DFT results

## α-GaN, Ni at an interstitial site (Ni_i), charge +1, spin 1/2, about Cs symmetry, nucleus: N with 4 Ga at 1.94 to 2.07 Å and 1 Ni at 1.98 Å, 1.98 Å from the atom with the most spin, mean of 2 alike
HSE results
¹⁴N A-tensor eigenvalue of smallest magnitude: 4.37 MHz
intermediate-magnitude principal value of the ¹⁴N hyperfine tensor: 4.70 MHz
A(¹⁴N) principal value (largest in magnitude): 10.3 MHz
core-polarization correction to the ¹⁴N Fermi-contact hyperfine coupling: -1.09 MHz

## Gd,Ge-codoped polar orthorhombic (Pca2_1) HfO2 with Gd on 12.5% and Ge on 6.25% of the cation sites and compensating vacancies on 3.12% of the O sites, σ = 0, Hf26Gd4Ge2O62 SQS (one configuration), lowest path found for P reversal of 32 f.u., no constraint on the path
r²SCAN+rVV10 results
remark: 4f levels left out
saddle-point volume per cation site: 33.79 Å³
theoretical energy band gap (at the transition state): 3.69 eV

## Si3N4/GaN (polar faces), Ga dangling bond (backed by three N) (charge -1; 0.5 Å into the GaN from the interface at the Ga face (0001) of GaN; nearest its centre are Ga at 0.0 Å, N at 2.0 Å and N at 2.0 Å) in a stack
PBEsol on HSE06 geometries results
remark: atoms' shifts narrowly missed their lab check; one small model of the interface; the defect has rebonded away from its first site
initial-state N 1s BE with the defect minus that without it, for one atom 3.1 Å from the defect center: -0.48 eV
mean initial-state Ga 2p core-level shift (CLS) in binding energy due to the defect for 2 atoms at 3.2 Å from its centre: -0.29 eV
mean defect-induced chemical shift of the gallium 2p binding energy (initial state, 4 atoms, lower-valued of 2 environments at 3.3 Å from the defect centre): -0.26 eV
defect-induced ΔEB(Ga 2p) (initial state, one atom 3.3 Å from the defect center, higher of 2 distinct values there): -0.20 eV
defect-induced initial-state N 1s binding-energy shift for one atom 3.4 Å from the defect center (lower-valued of 2 site types at that distance): -0.88 eV
defect-induced ΔEB(N 1s) (initial state, one atom 3.4 Å from the defect center, higher of 2 distinct values there): -0.25 eV

## layered Ruddlesden-Popper perovskite Ba3Ti2O7, -2% biaxially strained (001) film, I4/mmm structure, axes as in the high-symmetry RP parent cell, a ≤ b
LDA results
remark: the same calculation in r2SCAN+rVV10 missed its lab check; r2SCAN+rVV10 missed a lab check of how strain shifts anatase's soft mode
polar soft-mode frequency ωSM along a: 160 1/cm
soft-mode frequency (E ∥ b): 160 1/cm
frequency of the soft mode polarized along c: 142 1/cm
soft-mode fraction of the ionic dielectric constant along a: 0.49
fraction of the b-axis ionic permittivity due to the soft mode: 0.49
fraction of the c-axis ionic permittivity due to the soft mode: 0.19

## reaction Ru(CH2CHCHCH2)(PhEt)* → Ru(CH2CHCHCH)(PhEt)* + H* on Ru(0001) precovered with 1.3 PhEt per nm², 1.59 nm² cell, PhEt: ethylbenzene
RPBE//rev-vdW-DF2 results
transition-state energy relative to the gas-phase reactant: 1.38 eV
change in transition-state energy from the clean surface, with both energies relative to the gas: 0.94 eV

## amorphous Al2O3 with 7.2 OH/nm², tricarbonyl(cycloheptatriene)molybdenum adsorbed on a full inhibitor layer of acetic acid (bound by AcOH + OH* → C2H3O2* + H2O; 5.4 per nm²), simulation cell cross-section 1.11 nm²
rev-vdW-DF2//r²SCAN+rVV10 results
remark: not checked against measurements; one patch of a glass that a learned potential made; the reference layer relaxed to a lower form; the slab has a lower form
ΔE_ads for the molecularly adsorbed state (negative = stable): -0.59 eV

## CoCp(CO)2 adsorbed on β-Si3N4(0001) with 6.0 NH2 and 6.0 NH per nm², molecular adsorbate, areal density 0.67 nm⁻²
HSE06-D3//r²SCAN+rVV10 results
remark: not checked against measurements
adsorption energy (negative if bound): -0.58 eV

## gas-phase dissociative electron attachment e⁻ + Sb(SiMe3) → Sb + SiMe3⁻
PBE0-D3(BJ)//ωB97X-D3(BJ) results
remark: not checked against measurements
Eth (thermochemical, 0 K): 1.63 eV